{"formula": "CdSiN2", "sg": "No. 122", "xc": "HSE06 hybrid DFT", "calculated energy band gap [eV]": 3.03}
{"formula": "Pd5Al3", "sg": "No. 65", "xc": "PBEsol+DMFT", "calculated energy band gap [eV]": 0.00}